When Ga on Hf's site next to Si on Hf's site in HfZrO4 (Pc) (polar orthorhombic phase, Hf and Zr in alternate (001) planes, charge -1, C1 symmetry, atom: the defect's Si, with 4 O as neighbours) is calculated with r2SCAN meta-GGA, the on-site IFC along the stiffest principal axis (rest of the lattice fixed) is 43.4 eV/Å², the middle eigenvalue of the on-site force-constant matrix with all other atoms held fixed is 40.1 eV/Å² and the lowest eigenvalue of the single-atom Hessian (all other atoms frozen) is 30.3 eV/Å².

When the reaction SiH3N(CH3)2* → N(CH3)2* + SiH3* on Si-terminated PtSi(011) (axes b < a < c) precovered with 5.1 F per nm² (1.58 nm² cell) is calculated with harmonic transition-state theory on r²SCAN+rVV10//rev-vdW-DF2 (remark: the same calculation in rev-vdW-DF2 missed its lab check on clean surfaces' barriers; the surface itself rearranges; the layer rearranges into a higher form than its reference, and a lower one may exist; any barrier to entering the layer is left out; may be too fast, as any rise to the separated fragments isn't counted), the base-10 logarithm of the reaction probability per incident gas molecule at 300 °C, if not blocked by the layer is -7.5.

We ran PBEsol ΔSCF on HSE06 geometries on an O atom (bonded to 2 Hf at 1.90 to 2.03 Å with an angle of 127°; 4.1 Å from the defect's centre; 2.4 Å into the amorphous HfO2 from the interface) at an O vacancy (charge +1; spin moment 1 μB; 3.2 Å into the amorphous HfO2 from the interface) in a stack of HfO$_{2}$/Si(001) stack (remark: atoms' shifts narrowly missed their lab check; one small model of the interface; not converged with the cell's size) and found that its initial-state contribution to the O 1s core-level shift relative to the same atom without the defect is 0.63 eV.

We ran r2SCAN meta-GGA on an extra Co atom in amorphous AlN (mean over cells' lowest sites) (remark: not checked against measurements; a learned potential made the glass) and found that its (1+/2+) level relative to the valence band maximum is 0.46 eV, its (0/1+) level relative to the valence band maximum is 1.61 eV and its (1−/0) level relative to the valence band maximum is 2.24 eV.

We ran RPBE//r²SCAN+rVV10 on the reaction Pd* + 2 Cl* + CH3CN(g) → Pd vacancy + PdCl2(CH3CN)(g) at a top Pd atom (originally bonded to 4 Cl) on α-PdCl2(110) (1.55 nm² cell) (remark: not checked against measurements) and found that its ΔE$_{overall}$ per atom removed is 1.35 eV.

We ran r²SCAN+rVV10 on a bilayer of PtSSe (Se-Pt-S from the bottom) on SnS2 in AbC BaC stacking (sites lettered from the bottom, anions in capitals, strained to a common lattice) (remark: not checked against measurements) and found that its valence band edge E$_{v}$ relative to the upper vacuum level (at fractional position 0.45 along the line from Γ to K) is -6.658 eV, its layer-resolved VBM weight (layer 1, numbered bottom to top) is 2 %, its layer-resolved VBM weight (layer 2, numbered bottom to top) is 98 %, its conduction band edge at M with respect to the vacuum level above the slab is -6.024 eV, its layer 1 contribution to the CBM (layers counted from the bottom) is 98 % and its layer 2 contribution to the CBM (layers counted from the bottom) is 2 %.

When SiH$_{2}$I$_{2}$* → SiH$_{2}$I* + I* on Ni/Si-terminated NiSi(111) with 1.9 acac per nm² (1.54 nm² cell, acac: acetylacetonate) is calculated with RPBE//rev-vdW-DF2 (remark: any barrier to entering the layer is left out; no saddle was found on the path), the maximum energy along the proposed reaction path, relative to the gas-phase reactant is 0.74 eV.

When the reaction O-AlEt2* + OH → O-AlEt(OH)* + Et (ligand's substitution by a radical; following O-H* + AlEt3 → O-AlEt2* + C2H6; the grafted Al is bonded to one O and one OH of the surface) on OH-terminated α-cristobalite SiO$_{2}$(101), 4.9 single SiOH/nm² (1.63 nm² supercell) is calculated with rev-vdW-DF2//r²SCAN+rVV10 (remark: not checked against measurements), the overall reaction energy, from separated reactants to separated products is -2.52 eV, the reaction energy for the lowest-energy site found, between separated reactants and separated products is -2.75 eV, the E$_{rxn}$ with the gaseous product still adsorbed, relative to the separated reactants is -2.81 eV and the desorption energy E$_{des}$ (gaseous product) is 0.29 eV.

We ran r²SCAN + T-matrix on a Mo atom occupying an Al lattice site in B3 AlP (defect charge +1, spin magnetic moment 2 μ$_{B}$) (remark: not checked against measurements; the defect's scattering is probably a little low; a charged defect's resonance can depend on the cell's size; leaves out scattering by the defect's spin or reorientation) and found that its minimum resonant phonon-scattering frequency, sharp or broad, from the phase shifts δ(ω) is 3.0 THz.

We ran ωB97M-V/SMD//B3LYP-D4 on aqueous-phase Si–C bond cleavage by H2O in a Si(OH)$_{3}$-CH$_{3}$ cluster model of low-k organosilicate glass (direct mechanism in pure water, no adduct, 4 extra explicit H2O) (remark: this method missed its lab check) and found that its ΔE‡_elec(gas) contribution to ΔG‡ (25 °C) is 132.7 kJ mol⁻¹, its implicit-solvent correction to the activation free energy at 25 °C is 22.7 kJ mol⁻¹, its zero-point component ΔE$_{ZPE}$ of the Gibbs activation energy at 25 °C is -0.9 kJ mol⁻¹, its thermal enthalpy part of the Gibbs energy barrier at 25 °C is -5.0 kJ mol⁻¹ and its activation entropy term −TΔS‡ at 25 °C is 57.9 kJ mol⁻¹.

We ran PBEsol ΔSCF on r²SCAN+rVV10 geometries on a surface Zn atom (bonded to 3 O, and to O of the adsorbate; 1.4 Å below the adsorbate-free surface's top heavy atom) beside intact adsorbed iPrOH on hydroxyl-covered wurtzite-type ZnO(0001) bearing 5.6 bridge-bonded OH groups per square nanometer (coverage 0.92 × 10¹⁴ cm⁻²) (remark: the slab has an unscreened polarization field; the slab's own field lowers the top's lines by roughly 0.2 eV against the substrate's; at best metastable, as a reacted form is lower; a bond of the surface opens) and found that its Zn 2p3/2 chemical shift referenced to the substrate's own Zn 2p3/2 line is 0.10 eV.

We ran RPBE//rev-vdW-DF2 on CN adsorbed on Ru/Si-terminated CsCl-type RuSi(110) precovered with 14.4 Si per nm² (0.97 nm² cell) (remark: the same calculation in rev-vdW-DF2 missed its lab check on clean surfaces; the surface itself rearranges; an adsorbed state may be short-lived) and found that its reaction energy to form it from the gases CH$_{4}$, NH$_{3}$ and H$_{2}$ is 2.80 eV and its change in adsorption energy relative to the clean surface (positive = weaker binding) is -0.30 eV.

We ran r²SCAN on r²SCAN+rVV10 geometries on a surface Ti atom (bonded to 5 N, and to Cl of the adsorbate; level with the adsorbate-free surface's top heavy atom; one of 4 alike) beside the adsorbed product of the step TaCl5 → TaCl4* + Cl* on bare (100) face of TiN (coverage 0.86 × 10¹⁴ cm⁻²) (remark: the product may have lower forms) and found that its ground-state Bader charge of Ti is 1.79 e, its Bader charge on core-ionised Ti, counting the hole's positive charge is 1.42 e and its CLS_max − CLS_min for Ti 2p3/2 over like atoms (initial state) is 0.08 eV.

When an O vacancy with added S near the interface of amorphous SiO2 on amorphous InGaZnO4 (1.6 Å into the amorphous SiO2 from interface 1) is calculated with TASK (remark: one site in one model; a metastable level in HSE06; the same calculation in HSE06 missed its lab check), the E$_{t}$ − E$_{v}$ (+2/+1), a-InGaZnO$_{4}$ is 0.11 eV.

When C on Ge's site next to C on Ge's site in diamond-cubic Ge (Fd-3m) (net spin 1 μB at charge -1 and 0 μB at charge -2) is calculated with HSE06 hybrid DFT (remark: the spin is unsure; the pair isn't bound at some charges; such energies were too low in their lab check), the E$_{opt}$ (vertical), electron photoionization to the conduction band from charge -2 is 0.27 eV, the E$_{em}$ for hole capture at q = -2 (vertical, if radiative) is 0.52 eV and the E$_{abs}$ for hole photoemission to the valence band from q = -1 (vertical) is 0.78 eV.

When an O atom (neighbours Zn at 1.91 Å (which has 5 O), Zn at 1.95 Å (5 O), In at 2.19 Å (6 O), In at 2.49 Å (5 O)) in amorphous InGaZnO$_{4}$ with a low mass density of 5.53 g cm⁻³ (quenched, defect-free, sample ID 7, 1 eV broadening applied, energy calibrant: measured ZnO peak) is calculated with r²SCAN with a full core hole (remark: such values missed their lab check; a learned potential made the glass), the oxygen K-edge XAS onset (0.25 Mb cross-section threshold) is 531.56 eV, the O K-edge XAS centroid (528–548 eV) is 538.47 eV, the energy position of peak 1 of 5 in the O K-edge X-ray absorption near-edge structure is 532.9 eV, the photon energy of O K-edge absorption peak 2 of 5 is 534.6 eV, the energy of the 3rd of 5 peaks in the O K-edge XAS spectrum is 537.3 eV and the position of the 4th of 5 absorption peaks at the O K edge is 541.5 eV.

We ran r2SCAN meta-GGA on the F interstitial paired with an Y atom occupying a Zr lattice site in m-ZrO$_{2}$ (q = -2) and found that its Q_O (Bader, single atom at r = 3.1 Å from the defect centre) is -1.36 e, its Q_Zr (Bader, single atom at r = 3.2 Å from the defect centre) is 2.67 e, its Q_O (Bader, single atom at r = 3.3 Å from the defect centre) is -1.35 e, its Q_O (Bader, single atom at r = 3.4 Å from the defect centre) is -1.34 e, its Q_O (Bader, single atom at r = 3.5 Å from the defect centre) is -1.37 e and its Q_O (Bader, single atom at r = 3.7 Å from the defect centre) is -1.35 e.

We ran r²SCAN+rVV10 on a shorted capacitor of wurtzite ZnO (0001) between Hf(0001) electrodes (8 cation planes thick, hcp Hf strained to fit the film, single domain, at the interface that the polarization points toward) (remark: not checked against measurements; an interface reacted; the film reconstructed here) and found that its 2D density of O(film)···Hf(electrode) close contacts is 33.3 per nm², its shortest distance from a film oxygen atom to an electrode hafnium atom is 2.16 Å and its mean contact distance d(O_film–Hf_electrode) is 2.17 Å.

When the reaction Rh(cod)(Cp)* → Rh(cyclo[CCH2CH2CHCHCH2CH2CH])(Cp)* + H* on Rh(211) precovered with 7.9 O per nm² (1.78 nm² cell, cod: 1,5-cyclooctadiene) is calculated with r²SCAN+rVV10//rev-vdW-DF2 (remark: the same calculation in rev-vdW-DF2 missed its lab check on clean surfaces' barriers; the barrier may be too high, as the path starts above the reactants' lowest state; the layer rearranges into a higher form than its reference, and a lower one may exist; the slab's lower magnetic state isn't used), the transition-state level on the energy profile, with the gas-phase reactant as zero is -0.75 eV and the ΔE$_{a}$,app (covered − clean), with gas-phase reference states is 2.69 eV.

We ran HSE06 hybrid DFT on a Cl atom occupying an O lattice site paired with a Ca atom occupying a Ga lattice site in β-Ga$_{2}$O$_{3}$ (#12) (lowest-energy configuration for each charge state) (remark: not checked against measurements) and found that its (0/1+) level relative to the valence band maximum is 0.49 eV, its ∂(ε(+1/0) − E$_{VBM}$)/∂P is -9 meV/GPa and its pressure dependence of the (+1/0) level depth below E$_{C}$, d(E$_{C}$ − E$_{T}$)/dP is 56 meV/GPa.

We ran r²SCAN+rVV10 on Sn₁ on H-passivated diamond(111) (one H per top C atom) and found that its distance to the closest H atom at the energetically most favorable site is 2.25 Å, its adsorption height at the most stable site, measured from the clean surface's topmost atom is 2.25 Å, its Bader charge at the most stable site is -0.03 e and its absolute Hirshfeld spin moment of the adatom at its most stable site is 1.76 μ_B.

When an O atom (neighbours Ga at 1.86 Å (which has 4 O), Ga at 1.89 Å (4 O), Ga at 1.95 Å (5 O)) in amorphous In-Ga-O with In:Ga = 1:5 (quenched, defect-free, sample ID 7, 1 eV broadening applied, energy calibrant: measured ZnO peak) is calculated with r²SCAN with half a core hole (remark: not checked against measurements; a learned potential made the glass), the absolute height of the 1st of 3 peaks in the oxygen K-edge absorption spectrum is 1.30 Mb, the oxygen K-edge photoabsorption cross section at peak 2 of 3 is 0.84 Mb and the O K-edge absorption cross section at the 3rd of 3 peaks is 0.48 Mb.

We ran r2SCAN meta-GGA on an In atom (bonded to 6 O; 2.54 Å from the defect) at interstitial H (charge -1; as a hydroxyl; nearest metals In at 2.5 Å, Ga at 2.7 Å, In at 2.8 Å, In at 2.8 Å and Ga at 2.9 Å) in amorphous In-Ga-O with In:Ga = 2:1 (remark: not checked against measurements; a learned potential made the glass; it may ionize in a larger cell; metals trap two of the electrons, and in HSE06 such forms are almost never as stable as charge +1; includes a lasting rearrangement of the glass; without the cell's charged background, about 0.2 eV higher per unit of positive charge; with the core hole its sign may differ) and found that its In 1s XPS binding energy shift (initial-state approximation) referenced to the mean of all In sites in the defect-free film is -0.01 eV and its initial-state In 1s core-level shift (CLS) from the same atom's binding energy in the pristine structure is 0.17 eV.

We ran PBEsol on HSE06 geometries on Os on Al's site in alpha-Al2O3 (R-3c) (charge +1, spin 1, about C1 symmetry, nucleus: O with 3 Al at 1.87 to 2.04 Å and 1 Os at 1.94 Å, 1.94 Å from the atom with the most spin) (remark: not fully relaxed) and found that its isotropic hyperfine parameter a for ¹⁷O is -1.21 MHz, its anisotropic ¹⁷O hyperfine coupling constant b (A∥ = a + 2b) is 5.94 MHz and its Voronoi atomic spin population ρ is 0.159 electrons.

We ran HSE06 hybrid DFT on the Ga_Si defect near the interface of Si$_{3}$N$_{4}$ with the polar faces of GaN (Ga-face (0001) GaN/a-Si$_{3}$N$_{4}$ interface 1, site 1.7 Å into the Si$_{3}$N$_{4}$, bonded to 4 N) (remark: one site in one model) and found that its total spin magnetic moment (q = -1) is 0.00 μ_B, its closest-neighbor bond length of the Ga atom, to N, charge state -1 is 1.869 Å and its intrinsic atomic orbital charge, Ga atom, q = -1 is 0.87 e.

We ran ωB97M-V//ωB97X-D3(BJ) on the gas-phase dissociative electron attachment e⁻ + AlMe2(NC4H8) → AlMe(NC4H8)⁻ + CH3 (ligand: pyrrolidino) (remark: not checked against measurements) and found that its E$_{th}$ (thermochemical, 0 K) is 2.60 eV.

We ran PBEsol on r²SCAN geometries on an extra Ti atom in amorphous TiB2 (relaxed from the largest voids, mean over sites) (remark: the same calculation in r2SCAN missed its lab check; a learned potential made the glass; the glass settled further at some sites; single hops understate the barrier to diffusion) and found that its migration barrier of the lowest-energy single hop, relative to its starting site is 2.92 eV and its saddle-point energy of the lowest-barrier hop relative to bulk Ti is 1.14 eV.

When cation-codoped polar orthorhombic ZrO$_{2}$ containing Mg (6.25% of cation sites) and Mo (6.25% of cation sites) (zero stress, one Zr$_{28}$Mg$_{2}$Mo$_{2}$O$_{64}$ SQS supercell, coherent switching path through the t-phase) is calculated with r²SCAN+rVV10 (remark: not checked against measurements), the energy barrier to polarisation reversal, ΔE$_{b}$ is 22.9 meV per formula unit, the energy of the switched state relative to the initial state, with the dopant sites unchanged is -0.8 meV per formula unit and the P$_{s}$ along c (ΔP/2) is 52.8 μC/cm2.

When an O atom (neighbours Ga at 1.83 Å (which has 4 O), Ga at 1.87 Å (5 O), Zn at 2.07 Å (5 O)) in amorphous Ga-Zn-O with Ga:Zn = 5:1 (quenched, defect-free, sample ID 2, 1 eV broadening applied, energy calibrant: measured ZnO peak) is calculated with LAK with a full core hole on r²SCAN geometries (remark: not checked against measurements; a learned potential made the glass), the absolute height of the 1st of 2 peaks in the oxygen K-edge absorption spectrum is 1.07 Mb and the oxygen K-edge photoabsorption cross section at peak 2 of 2 is 1.26 Mb.

When an ordered monolayer of the carboxylic acid C13H23F3O2 (R-COOH → RCOO* + H*, R = 12,12,12-trifluorododecyl, H* on a surface anion) on adsorbate-free rutile-type SnO$_{2}$(110) (3.11 molecules per square nanometre, with 2 in the computational cell) is calculated with r²SCAN+rVV10 on rev-vdW-DF2 geometries (remark: this kind of calculation missed its lab check; sensitive to the slab's thickness; such changes were mostly too negative), the coating-induced vacuum level shift without band bending is -1.03 eV.

We ran r2SCAN meta-GGA on a Zn atom (with a share of the trapped electrons; neighbours O at 1.99, 2.03 and 2.13 Å; nearest metal Zn at 2.63 Å; 1.54 Å from the defect) at an O vacancy (charge 0; the missing O was bonded to 1 Ga and 3 Zn; nearest metals Zn at 1.5 Å, Zn at 1.6 Å, Zn at 1.9 Å, Ga at 1.9 Å and Zn at 3.7 Å) in amorphous Ga-Zn-O with Ga:Zn = 1:1 (remark: not checked against measurements; a learned potential made the glass; with the core hole its sign may differ) and found that its Zn 1s XPS binding energy shift (initial-state approximation) referenced to the mean of all Zn sites in the defect-free film is 1.21 eV and its initial-state Zn 1s core-level shift (CLS) from the same atom's binding energy in the pristine structure is 0.91 eV.

We ran PBEsol on rescaled r²SCAN geometries on the Mg_Mo-C_i pair in Mo (#229) (separated by 1.97 Å, 4 host atoms adjacent to both, 5 Mo around C, 108-site supercell) (remark: not checked against measurements; the interaction reaches far, so further shells and periodic images may matter) and found that its binding energy E$_{b}$ (positive values indicate an attractive interaction) is 0.188 eV.